Crystal & Space group & Case & Theory & Remark & Result \\
\hline
theta-Ga2Cu & - & DFT-r2SCAN optimised crystal structure & r2SCAN + SOC & - & ballistic-limit conductance per cross-sectional area, current crossing the (001) plane 0.610 ×10¹⁵ S/m²; ballistic-limit conductance per cross-sectional area, current crossing the (100) plane 0.780 ×10¹⁵ S/m²; ballistic-limit conductance per cross-sectional area, current crossing the (110) plane 0.811 ×10¹⁵ S/m²; ballistic-limit conductance per cross-sectional area, current crossing the (101) plane 0.753 ×10¹⁵ S/m²; ballistic-limit conductance per cross-sectional area, current crossing the (111) plane 0.803 ×10¹⁵ S/m² \\
Nb5Si3 & I4/mcm & r2SCAN structure & r2SCAN + SOC & - & ballistic-limit conductance per cross-sectional area, current crossing the (001) plane 0.420 ×10¹⁵ S/m²; ballistic-limit conductance per cross-sectional area, current crossing the (100) plane 0.402 ×10¹⁵ S/m²; ballistic-limit conductance per cross-sectional area, current crossing the (110) plane 0.408 ×10¹⁵ S/m²; ballistic-limit conductance per cross-sectional area, current crossing the (101) plane 0.411 ×10¹⁵ S/m²; ballistic-limit conductance per cross-sectional area, current crossing the (111) plane 0.412 ×10¹⁵ S/m² \\
rock-salt YP & Fm-3m & r2SCAN structure & hybrid DFT (HSE06) & its Fermi surface is small, so slight doping could change this greatly & ballistic-limit conductance per cross-sectional area, current crossing the (001) plane 0.0469 ×10¹⁵ S/m²; ballistic-limit conductance per cross-sectional area, current crossing the (110) plane 0.0481 ×10¹⁵ S/m²; ballistic-limit conductance per cross-sectional area, current crossing the (111) plane 0.0487 ×10¹⁵ S/m² \\
KHg2-type Al2Sr & - & relaxed using the r2SCAN functional, a the shortest axis and b the longest & LAK & - & ballistic-limit conductance per cross-sectional area, current crossing the (111) plane 0.131 ×10¹⁵ S/m² \\
InZrCu2 & Fm-3m & DFT-r2SCAN optimised crystal structure & DFT-PBEsol & - & ballistic-limit conductance per cross-sectional area, current crossing the (001) plane 0.539 ×10¹⁵ S/m²; ballistic-limit conductance per cross-sectional area, current crossing the (110) plane 0.571 ×10¹⁵ S/m²; ballistic-limit conductance per cross-sectional area, current crossing the (111) plane 0.606 ×10¹⁵ S/m² \\
Heusler AlHfPd2 & Fm-3m & - & RPBE & not checked against measurements; the lattice has imaginary phonons at 295 K in one or more functionals & ballistic-limit conductance per cross-sectional area, current crossing the (001) plane 0.586 ×10¹⁵ S/m²; ballistic-limit conductance per cross-sectional area, current crossing the (110) plane 0.662 ×10¹⁵ S/m²; ballistic-limit conductance per cross-sectional area, current crossing the (111) plane 0.712 ×10¹⁵ S/m²; ⟨G/A⟩ in the ballistic limit, averaged over all plane normals 0.662 ×10¹⁵ S/m² \\
TiOsSi & Ima2 & r2SCAN structure, axes c < a < b & r2SCAN + SOC & - & ballistic-limit conductance per cross-sectional area, current crossing the (111) plane 0.212 ×10¹⁵ S/m² \\
YPdTl & P-62m & r2SCAN structure & DFT (r2SCAN) & - & ballistic-limit conductance per cross-sectional area, current crossing the (0001) plane 0.567 ×10¹⁵ S/m²; ballistic-limit conductance per cross-sectional area, current crossing the (10-10) plane 0.264 ×10¹⁵ S/m²; ballistic-limit conductance per cross-sectional area, current crossing the (11-20) plane 0.263 ×10¹⁵ S/m²; ballistic-limit conductance per cross-sectional area, current crossing the (10-11) plane 0.542 ×10¹⁵ S/m² \\
cementite-type Pd3P & - & after r2SCAN structural relaxation, unit cell with c < a < b & r2SCAN + SOC & - & ballistic-limit conductance per cross-sectional area, current crossing the (001) plane 0.431 ×10¹⁵ S/m²; ballistic-limit conductance per cross-sectional area, current crossing the (100) plane 0.415 ×10¹⁵ S/m²; ballistic-limit conductance per cross-sectional area, current crossing the (010) plane 0.371 ×10¹⁵ S/m²; ballistic-limit conductance per cross-sectional area, current crossing the (110) plane 0.423 ×10¹⁵ S/m²; ballistic-limit conductance per cross-sectional area, current crossing the (101) plane 0.421 ×10¹⁵ S/m²; ballistic-limit conductance per cross-sectional area, current crossing the (011) plane 0.413 ×10¹⁵ S/m² \\
ThCr2Si2-type Pd2SrSb2 & - & DFT-r2SCAN optimised crystal structure & DFT-PBEsol & - & ballistic-limit conductance per cross-sectional area, current crossing the (001) plane 0.578 ×10¹⁵ S/m²; ballistic-limit conductance per cross-sectional area, current crossing the (100) plane 0.433 ×10¹⁵ S/m²; ballistic-limit conductance per cross-sectional area, current crossing the (110) plane 0.427 ×10¹⁵ S/m²; ballistic-limit conductance per cross-sectional area, current crossing the (101) plane 0.460 ×10¹⁵ S/m²; ballistic-limit conductance per cross-sectional area, current crossing the (111) plane 0.444 ×10¹⁵ S/m² \\
Y2Ni2In & Cmmm & r2SCAN structure, axes c < a < b & hybrid DFT (HSE06) & - & ballistic-limit conductance per cross-sectional area, current crossing the (001) plane 0.503 ×10¹⁵ S/m²; ballistic-limit conductance per cross-sectional area, current crossing the (100) plane 0.591 ×10¹⁵ S/m²; ballistic-limit conductance per cross-sectional area, current crossing the (010) plane 0.282 ×10¹⁵ S/m²; ballistic-limit conductance per cross-sectional area, current crossing the (110) plane 0.585 ×10¹⁵ S/m²; ballistic-limit conductance per cross-sectional area, current crossing the (101) plane 0.635 ×10¹⁵ S/m²; ballistic-limit conductance per cross-sectional area, current crossing the (011) plane 0.511 ×10¹⁵ S/m² \\
InAuLu & P-62m & DFT-r2SCAN optimised crystal structure & DFT (r2SCAN) & - & ballistic-limit conductance per cross-sectional area, current crossing the (0001) plane 0.499 ×10¹⁵ S/m²; ballistic-limit conductance per cross-sectional area, current crossing the (10-10) plane 0.149 ×10¹⁵ S/m²; ballistic-limit conductance per cross-sectional area, current crossing the (11-20) plane 0.144 ×10¹⁵ S/m²; ballistic-limit conductance per cross-sectional area, current crossing the (10-11) plane 0.458 ×10¹⁵ S/m² \\
In3Pd2 & P-3m1 & - & DFT-PBEsol & not checked against measurements & ballistic-limit conductance per cross-sectional area, current crossing the (0001) plane 0.425 ×10¹⁵ S/m²; ballistic-limit conductance per cross-sectional area, current crossing the (10-10) plane 0.547 ×10¹⁵ S/m²; ballistic-limit conductance per cross-sectional area, current crossing the (11-20) plane 0.533 ×10¹⁵ S/m²; ballistic-limit conductance per cross-sectional area, current crossing the (10-11) plane 0.525 ×10¹⁵ S/m²; ⟨G/A⟩ in the ballistic limit, averaged over all plane normals 0.514 ×10¹⁵ S/m² \\
InLa3C & Pm-3m & DFT-r2SCAN optimised crystal structure & hybrid DFT (HSE06) & - & ballistic-limit conductance per cross-sectional area, current crossing the (001) plane 0.145 ×10¹⁵ S/m²; ballistic-limit conductance per cross-sectional area, current crossing the (110) plane 0.141 ×10¹⁵ S/m²; ballistic-limit conductance per cross-sectional area, current crossing the (111) plane 0.142 ×10¹⁵ S/m² \\
PtLaSi2 & Cmcm & after r2SCAN structural relaxation, unit cell with c < a < b & hybrid DFT (HSE06) & - & ballistic-limit conductance per cross-sectional area, current crossing the (001) plane 0.495 ×10¹⁵ S/m²; ballistic-limit conductance per cross-sectional area, current crossing the (100) plane 0.472 ×10¹⁵ S/m²; ballistic-limit conductance per cross-sectional area, current crossing the (010) plane 0.298 ×10¹⁵ S/m²; ballistic-limit conductance per cross-sectional area, current crossing the (110) plane 0.467 ×10¹⁵ S/m²; ballistic-limit conductance per cross-sectional area, current crossing the (101) plane 0.478 ×10¹⁵ S/m²; ballistic-limit conductance per cross-sectional area, current crossing the (011) plane 0.490 ×10¹⁵ S/m² \\
Sn2Zn2Ba & P4/nmm & DFT-r2SCAN optimised crystal structure & r2SCAN + SOC & - & ballistic-limit conductance per cross-sectional area, current crossing the (001) plane 0.0949 ×10¹⁵ S/m²; ballistic-limit conductance per cross-sectional area, current crossing the (100) plane 0.392 ×10¹⁵ S/m²; ballistic-limit conductance per cross-sectional area, current crossing the (110) plane 0.354 ×10¹⁵ S/m²; ballistic-limit conductance per cross-sectional area, current crossing the (101) plane 0.365 ×10¹⁵ S/m²; ballistic-limit conductance per cross-sectional area, current crossing the (111) plane 0.341 ×10¹⁵ S/m² \\